DFT results

compound & case & theory & remark & result \\
\hline
atomic H adsorbed on Al-terminated θ-CuAl2(001) precovered with 4.1 C2H5 per nm² & surface cell area 1.46 nm² & r²SCAN+rVV10//rev-vdW-DF2 & the same calculation in rev-vdW-DF2 missed its lab check on clean surfaces; the surface itself rearranges & formation energy E_f with respect to gaseous H2 -0.31 eV; adsorption energy penalty vs. the clean surface (positive = weaker binding) -0.23 eV \\
amorphous In-Ga-Zn oxide (In:Ga:Zn = 5:1:6) & O atom (neighbours Zn at 1.93 Å (which has 4 O), Zn at 1.94 Å (4 O), In at 2.17 Å (5 O), In at 2.44 Å (6 O); 2.37 Å from the defect) at interstitial H (charge 0; as H on metal; nearest metals Zn at 1.8 Å, Zn at 1.8 Å, In at 2.1 Å, Zn at 2.9 Å and In at 3.5 Å) & HSE06 on r²SCAN geometries & a learned potential made the glass; the structure isn't a minimum in HSE06; this form is never the stable one in HSE06 & ¹⁷O isotropic hyperfine coupling constant -23.6 MHz; ¹⁷O hyperfine principal value (smallest in magnitude) 0.5 MHz; principal ¹⁷O hyperfine coupling constant of intermediate magnitude 0.7 MHz; largest-magnitude ¹⁷O A-tensor principal component -72.0 MHz \\
NiAl(110) (clean surface) & F atom (bonded to C; one of 3 alike) of intact adsorbed CF3, θ = 1.08 nm⁻² & r²SCAN on r²SCAN+rVV10 geometries & at best metastable, as a reacted form is lower & net Bader charge of the fluorine atom in the ground state -0.69 e; F Bader charge (core-hole state, incl. hole charge) 0.03 e; increase in the adsorbate's Bader electron population with the core hole (an overestimate of the charge transfer) 0.30; spread of initial-state F 1s binding-energy shifts over like sites (maximum minus minimum) 0.06 eV \\
amorphous Si3N4 surface with 4.3 NH2 nm⁻² and 4.3 NH nm⁻² & reaction [C5H7O2]* + Hf(NO3)4 → NO3* + [C5H7O2]Hf(NO3)3 at a full inhibitor layer of acetylacetone (enol) (bound by Hacac + NH2* → C5H7O2* + NH3; 3.4 per nm²), A = 1.16 nm², P = 10 Pa & transition-state theory on rev-vdW-DF2//r²SCAN+rVV10 & not checked against measurements; a higher saddle may lie on the way; from a constrained structure, not a true saddle; its edge-sharing tetrahedra may be unusually reactive; one patch of a glass that a learned potential made; the slab has a lower form; with estimated vibrations & log10 of the net rate per site in s⁻¹ at 150 °C, ignoring competing reactions -40.3; log10 of the net rate per site in s⁻¹ at 250 °C, ignoring competing reactions -33.1; log10 of the net rate per site in s⁻¹ at 350 °C, ignoring competing reactions -28.4 \\
gas-phase dissociative ionization e⁻ + Ta(O)Me2 → Ta(O)Me + CH3⁺ + 2 e⁻ & - & B2GP-PLYP-D3(BJ)//ωB97X-D3(BJ) & not checked against measurements & 0 K thermochemical threshold energy 13.13 eV \\
a vacancy of Sn in free-standing monolayer SnS (puckered) & - & dielectric-dependent range-separated hybrid r²SCAN & - & highest accessible stable charge state q 2 e; lowest accessible stable charge state q -2 e \\
reduced-density amorphous InGaZnO4 (ρ = 5.53 g cm⁻³) & O atom (bonded to 1 In, 1 Ga and 1 Zn; 3.56 Å from the defect) at interstitial H (charge +1; as a hydroxyl; nearest metals Ga at 2.4 Å, Ga at 2.5 Å, In at 2.7 Å, Ga at 2.8 Å and In at 3.5 Å) & r²SCAN & such values missed their lab check; a learned potential made the glass & oxygen-17 quadrupolar coupling C_Q 5.24 MHz; asymmetry η_Q of the quadrupole coupling tensor 0.49 \\
(2×1) Si(100) with H on every dimer atom, one each & etch step (*Si)2(*SiH)SiH + Cl2(g) → (*Si)(*SiH)SiHCl + *SiCl (Cl2 breaking the Si-Si back bond), 1.18 nm² surface cell & HSE06-D3(BJ)//r²SCAN+rVV10 & not checked against measurements; other bonds change too & reaction energy from the separated reactants to the product -2.13 eV \\
TS3 (Si(OH)3-GeH3 + HF, Si–Ge cleavage path, SiGe cluster model, aq.) & 3 further explicit waters, etchant at 1 mol/L, associative path; at this point: H transfer & ωB97M-V/SMD//B3LYP-D4 & - & IAO charge on the central Si atom 2.01 e; partial charge on the leaving germanium from intrinsic atomic orbital analysis -0.20 e \\
gaseous PbOCl & name: chlorooxolead & B2GP-PLYP-D3(BJ)//ωB97X-D3(BJ) & not checked against measurements & vertical IP 10.36 eV; AIE (cation rearranges) 8.34 eV; vertical electron affinity 2.89 eV; electron affinity E(optimized neutral) − E(optimized anion) 3.28 eV; E(neutral) − E(anion) at the anion's equilibrium geometry 3.75 eV \\
freestanding HfO2 membrane with (010) faces and 4 cation layers, derived from the antipolar orthorhombic Pbca polymorph & indexed with a = 10.0 Å, b = 5.2 Å, c = 5.0 Å, no adsorbates & r²SCAN+rVV10 & not checked against measurements; it may have no barrier to the lower form; only metastable & surface energy (mean of both faces) 2.18 J/m^2; relative energy ΔE referenced to monoclinic P21/c bulk 880.9 meV per cation; energy relative to the most stable structure found for this film 15 meV per cation; vacuum-level difference ΔE_vac between the two sides (absolute value) 0.00 eV \\
α-cristobalite SiO2(101) with 4.9 single Si-OH groups per nm² & etch step (*O)3Si(OH) + H2O(g) → (*O)2Si(OH)2 + *OH (H2O breaking the Si-O back bond), 1.63 nm² surface cell & transition-state theory on r²SCAN+rVV10 & this method missed its lab check on barriers & log10 of the rate in s⁻¹ at which a free site reacts over the barrier with the gas at 1 Torr, 250 °C -7.5; log10 of the rate in s⁻¹ at which a free site reacts over the barrier with the gas at 1 Torr, 600 °C -3.8; lg(k/s⁻¹) at 25 °C, reactant already adsorbed -14.4; lg(k/s⁻¹) at 250 °C, reactant already adsorbed -3.0; lg(k/s⁻¹) at 600 °C, reactant already adsorbed 3.1 \\